Simulation summary

YAlCO [R3̄m, no. 166]
functional: DFT (r2SCAN)
electron effective mass m*: 0.39 mₑ

KRb₃Pd₂H₄ [Amm2, no. 38]
functional: EV93
hole eff. mass (directional harmonic avg.): 1.777 mₑ

BaTeSe₂ [P4mm, no. 99], biaxial ε_∥ = -1%, (001) plane
functional: LAK
remark: doubtful: the k-points may have missed a band edge, or a crossing of bands
density of states within about 0.2 eV of the Fermi energy: 0.009 states/eV per atom

Ti₃IrAgIn₃ [P6̄, no. 174]
functional: PET-MAD-S 1.6 (machine-learned potential)
lowest optical-branch frequency at the BZ center (negative for an imaginary mode): 73.52 cm-1

CaMgPH [R3̄m, no. 166], (112̄0) in-plane biaxial strain of +2%, no out-of-plane cell relaxation
functional: HSE03
computed E_g (direct): 2.916 eV
E(ε) − E(0): 5.510 meV atom⁻¹
mean in-plane stress σ_∥ (positive = tensile): 2.274 GPa

Ti₃MoIr₂ [Cmmm, no. 65]
functional: OFR2
atomic volume: 14.8 Å^3/atom

aluminum tetraoxycarbide (Al₄CO₄) [Cmc2₁, no. 36], biaxial ε_∥ = -0.5%, (001) plane
functional: DFT-PBEsol
lowest optical-branch frequency at the BZ center (negative for an imaginary mode): 149.5 cm-1
mean electronic dielectric constant ε_∞: 3.356
directionally averaged long-wavelength refractive index: 1.832
observed: unstrained Al4CO4 (orthorhombic): refractive index 1.985 (at 589 nm, least principal value)

CsScSTe [R3m, no. 160]
functional: hybrid DFT (HSE06)
computed E_g (direct): 2.121 eV